First-principles data

- tetragonal Ti4Al3Ag (space group I4/mmm): DFT (PBEsol) volume 15.9 Å^3/atom
- CoSnCl5F (space group P1), at 2 GPa: HISS volume 20.5 Å^3/atom